{"compound": "Ge₂NI", "space_group": "Pmn2₁, No. 31", "method": "GLLB-SC", "directional harmonic mean hole mass ⟨1/mh*⟩⁻¹ [mₑ]": 0.471}
{"compound": "AlAs (aluminum arsenide)", "space_group": "I4̄m2, No. 119", "system": "point defect V(Al)⁰, under +1.5% of biaxial strain in the (001) plane, 32-atom cell, As-rich", "method": "PBE", "defect formation energy [eV]": 3.13}
{"compound": "Mo₄Se₅S₃", "space_group": "P1, No. 1", "system": "point defect Se(S)⁰ (site 1 of 3), 24-atom cell, from the pure elements", "method": "r2SCAN+D3(BJ)", "defect formation energy [eV]": 0.46}
{"compound": "zinc blende gallium nitride", "space_group": "F4̄3m, No. 216", "method": "LDA", "theoretical bandgap energy [eV]": 1.56, "measured": "band gap = 3.3 eV (cubic)"}
{"compound": "TiAl₂GaO₆", "space_group": "R3, No. 146", "method": "optB88-vdW", "remark": "doubtful: it includes the strain energy of another functional's geometry", "heat of formation [eV/atom]": -3.03}
{"compound": "SnSi₅C₆ (101̄0) surface", "space_group": "P31m, No. 157", "system": "4.8 Å film", "method": "PBE", "E_vac − E_VBM [eV]": 5.35}
{"compound": "Si₅C₃Sn₂", "space_group": "Cm, No. 8", "method": "PBE", "mass per unit volume [g/cc]": 4.190, "mean distance to the closest neighbouring atom [Å]": 2.063, "lattice parameter a [Å]": 10.32, "lattice constant b [Å]": 3.076, "c-axis length [Å]": 10.94, "lattice parameter β (conventional cell) [°]": 109.1}
{"compound": "Sc₂Pb₄NbBiO₁₂", "space_group": "Pmm2, No. 25", "method": "PBEsol", "remark": "doubtful: the cell and its end members may not have kept one structure", "energy of mixing ΔE_mix (reference states: ScPb₂NbO₆ and ScPb₂BiO₆, both in space group Amm2) [meV atom⁻¹]": 3.053}
{"compound": "Zr₄Al₂CN", "space_group": "P3̄m1, No. 164", "system": "point defect Ta(Zr) (next to 3 N), 1 in 16", "method": "PBEsol", "lattice parameter a [Å]": 3.248, "c-axis length [Å]": 14.32, "doped-site bond distance d_avg, averaged over the 3 nearest neighbours [Å]": 2.175, "per-atom volume change ΔV/V0 [%]": -1.198}
{"compound": "novgorodovaite (CaCH₂O₃Cl)", "system": "point defect V(C)⁰, 32-atom cell, from the pure elements", "method": "PBE", "remark": "doubtful: it includes the strain energy of another functional's geometry", "defect formation energy [eV]": 3.21}
{"compound": "C15 TiCo2", "space_group": "Fd-3m", "system": "V substituting for Ti, 1 in 8", "method": "PBEsol", "near-Fermi-level density of states (DOS, window half-width ≈ 0.4 eV) [states/eV per atom]": 1.451, "spin polarization ratio near the Fermi energy [%]": 0.14, "highest spin moment of any atom [Bohr magnetons]": 0.309}
{"compound": "AlGaBP3", "space_group": "Pm", "method": "PBE", "mass per unit volume [g/cc]": 3.163, "mean distance to the closest neighbouring atom [Å]": 2.161, "lattice parameter a [Å]": 6.420, "lattice constant b [Å]": 3.635, "c-axis length [Å]": 9.022, "lattice parameter β (conventional cell) [°]": 91.47}